DFT results

TaPt12In3 in P4/mmm, tetragonal / BEEF-vdW / mean density of states in a window of roughly ±0.4 eV centred on EF 0.520 states/eV per atom
Cd6SSe5 in Cmmm, neutral H interstitial, 24-atom cell / hybrid DFT (HSE06) / mean density of states in a window of roughly ±0.4 eV centred on EF 0.062 states/eV per atom
Ba2Ir3O9 in I23, cubic, Ru_Ir center, 1 out of 6 / hybrid DFT (HSE06) / mean density of states in a window of roughly ±0.4 eV centred on EF 0.258 states/eV per atom
La3Pd2Ag in R-3c / hybrid DFT (HSE06) / mean density of states in a window of roughly ±0.4 eV centred on EF 0.739 states/eV per atom
NiIn2Te4 in I-4, tetragonal, Pt_Ni center, 1 out of 5 / hybrid DFT (HSE06) / mean density of states in a window of roughly ±0.4 eV centred on EF 0.335 states/eV per atom
Sc3PtC in Imma, neutral Sc vacancy (13-fold site), 30-atom cell / r2SCAN+SOC (remark: doubtful: a label or description may not fit the structure that was computed) / mean density of states in a window of roughly ±0.4 eV centred on EF 0.655 states/eV per atom
CaIr4Zn8 in I4/mmm, tetragonal, Ca_Ir× center, supercell of 26 atoms / hybrid DFT (HSE06) / mean density of states in a window of roughly ±0.4 eV centred on EF 0.303 states/eV per atom
BaPt2Sb2 in C2/m / DFT (r2SCAN) / mean density of states in a window of roughly ±0.4 eV centred on EF 0.486 states/eV per atom
BaAgPdZn2 in F222, orthorhombic / DFT (PBEsol) / mean density of states in a window of roughly ±0.4 eV centred on EF 0.453 states/eV per atom / arithmetic mean of the Voigt and Reuss shear moduli 13.30 GPa / polycrystalline Young's modulus (Hill) 37.19 GPa / Poisson's ratio from the Hill-averaged bulk and shear moduli 0.399 / polycrystalline longitudinal elastic wave velocity vl 3.232 km/s / vt (polycrystal) 1.327 km/s
Ca2Pd3Sb4 in I4/mmm, tetragonal / DFT (r2SCAN) / mean density of states in a window of roughly ±0.4 eV centred on EF 0.379 states/eV per atom
Sc6BiO12 in R-3, rhombohedral / DFT (r2SCAN) / mean density of states in a window of roughly ±0.4 eV centred on EF 0.574 states/eV per atom
AgAl in C2/m, monoclinic, Al_Ag× center (next to 8 Ag and 4 Al), supercell of 24 atoms / hybrid DFT (HSE06) / mean density of states in a window of roughly ±0.4 eV centred on EF 0.233 states/eV per atom
Pd8SnPb3 in Pm, monoclinic / DFT (PBEsol) / mean density of states in a window of roughly ±0.4 eV centred on EF 0.410 states/eV per atom / energy of mixing ΔE_mix (reference states: Pd2Sn and Pd2Pb, both in space group Pnma) 4.810 meV per atom
1T-NbS2 in P-3m1, trigonal, Li_Nb center, 1 out of 9 / GFN1-xTB (tight binding) / mean density of states in a window of roughly ±0.4 eV centred on EF 0.827 states/eV per atom
Y4Ir7Ge6 in Im-3m, cubic, Sn_Ge center, doped with 16.7% tin / v2-sregTM / mean density of states in a window of roughly ±0.4 eV centred on EF 0.368 states/eV per atom
Hf3Ge2 in P4/mbm, tetragonal, Re_Ge center, 1 out of 12 / r2SCAN+SOC / mean density of states in a window of roughly ±0.4 eV centred on EF 0.601 states/eV per atom
Sc6Ge2PTe3 in C2/m, monoclinic, V_Sc× center (site 1 of 2), supercell of 36 atoms / DFT (PBEsol) / mean density of states in a window of roughly ±0.4 eV centred on EF 0.302 states/eV per atom
Nb3WMo4 in P4/mmm, tetragonal / DFT (r2SCAN) / mean density of states in a window of roughly ±0.4 eV centred on EF 0.554 states/eV per atom
TaV2Fe3 in P4/mmm, tetragonal / DFT (r2SCAN) / mean density of states in a window of roughly ±0.4 eV centred on EF 0.888 states/eV per atom
Sr2Cu2Zn in C2/m, monoclinic / DFT (r2SCAN) / mean density of states in a window of roughly ±0.4 eV centred on EF 0.499 states/eV per atom
Pt5Se8Te2 in P-3m1, P substituting for Se (site 3 of 4), 1 in 24 / HSEsol / mean density of states in a window of roughly ±0.4 eV centred on EF 0.184 states/eV per atom
Ti2W2AlC3 in P6_3mc, hexagonal / DFT (PBEsol) / mean density of states in a window of roughly ±0.4 eV centred on EF 0.281 states/eV per atom
CaMg5Pt6 in Cmmm, orthorhombic / r2SCAN+rVV10 / mean density of states in a window of roughly ±0.4 eV centred on EF 0.229 states/eV per atom
Ag6TeO8 in R-3, rhombohedral, V_O× center (next to 1 O), supercell of 30 atoms / DFT (r2SCAN) / mean density of states in a window of roughly ±0.4 eV centred on EF 0.440 states/eV per atom
Ti3Ir2NiGa3 in P-62m, hexagonal / r2SCAN+rVV10 / mean density of states in a window of roughly ±0.4 eV centred on EF 0.355 states/eV per atom
Ti5Se4 in I4/m / r2SCAN+SOC / mean density of states in a window of roughly ±0.4 eV centred on EF 0.741 states/eV per atom
PtNiCuRu in Imm2, orthorhombic / DFT (PBEsol) (remark: doubtful) / mean density of states in a window of roughly ±0.4 eV centred on EF 1.371 states/eV per atom
Co3Ga in Pm-3m, cubic / SCAN+rVV10 / mean density of states in a window of roughly ±0.4 eV centred on EF 0.913 states/eV per atom / near-EF spin polarization -69.31 % / largest on-site spin moment 1.540 μ_B
Ir3Si in I4/mcm / mBEEF / mean density of states in a window of roughly ±0.4 eV centred on EF 0.572 states/eV per atom
BaCaZn in P4/mmm / N12 / mean density of states in a window of roughly ±0.4 eV centred on EF 0.931 states/eV per atom
CrB2 in P6_3/mmc, hexagonal, V_B× center (site 2 of 3), supercell of 48 atoms / MS0 / mean density of states in a window of roughly ±0.4 eV centred on EF 0.377 states/eV per atom
B2 CoGa, As_Co center, 1 out of 16 / MS-PBEl / mean density of states in a window of roughly ±0.4 eV centred on EF 0.402 states/eV per atom / near-EF spin polarization 11.94 % / net μ_spin per cell 10.18 μ_B / largest on-site spin moment 0.978 μ_B